First-principles data

Task: estimate the LDA result for Zr$_{8}$Al$_{2}$C$_{3}$N$_{3}$ (P$\bar{3}$m1).
Answer: DOS within ~0.4 eV of E$_{F}$ 0.286 states/eV per atom

As measured, WO3 (P21/c) has a band gap of 2.7 eV.
Q: What does HSE give for WO3 (Pm-3m)?
A: The calculated maximum bandgap in the neighbourhood of the Fermi energy is 1.678 eV and the calculated energy gap between occupied and unoccupied states is 1.678 eV.